transition-state theory with Eckart tunneling on PBE0-D3(BJ)//ωB97X-D3(BJ) gives the ligand redistribution Zn(CH3)2(g) + Si2H6(g) → ZnH(CH3)(g) + CH3SiH2SiH3(g) (remark: not checked against measurements) a common logarithm of the high-pressure limiting rate coefficient in cm³ molecule⁻¹ s⁻¹ at 100 °C of -32.4, a common logarithm of the high-pressure limiting rate coefficient in cm³ molecule⁻¹ s⁻¹ at 200 °C of -28.5, a common logarithm of the high-pressure limiting rate coefficient in cm³ molecule⁻¹ s⁻¹ at 300 °C of -25.9 and a common logarithm of the high-pressure limiting rate coefficient in cm³ molecule⁻¹ s⁻¹ at 400 °C of -24.1. r2SCAN + a Boltzmann size-effect model predicts that Li2PdGa (space group F-43m) ((111) top surface, current in that plane and perpendicular to [10-1], single crystal with fully diffuse surfaces) (remark: not checked against measurements; its bulk resistivity comes from a calculation that missed its lab check) has a thin-film resistivity at 295 K and 5 nm thickness of 16.5 μΩ·cm, a thin-film resistivity at 295 K and 10 nm thickness of 12.5 μΩ·cm and a thin-film resistivity at 295 K and 20 nm thickness of 10.5 μΩ·cm. ωB97X-D3(BJ) predicts that gaseous InF2⁻ (singlet, anion of: indium difluoride) has an In partial atomic charge (Hirshfeld) of 0.01 e and a Hirshfeld charge per F atom of -0.50 e. DFT-HSE06 predicts that K3Hg11 (space group Immm) (r2SCAN structure, axes a < b < c) has a ballistic conductance per unit area across the (001) plane of 0.245 ×10¹⁵ S/m², a ballistic conductance per unit area across the (100) plane of 0.277 ×10¹⁵ S/m², a ballistic conductance per unit area across the (010) plane of 0.234 ×10¹⁵ S/m², a ballistic conductance per unit area across the (110) plane of 0.272 ×10¹⁵ S/m², a ballistic conductance per unit area across the (101) plane of 0.280 ×10¹⁵ S/m² and a ballistic conductance per unit area across the (011) plane of 0.249 ×10¹⁵ S/m².